Simulation summary

rock-salt silver monochloride | MACE-MPA-0 (machine-learned potential) | formation energy -0.5 eV/atom [experiment: formation enthalpy -127 kJ/mol (cubic, 298 K)]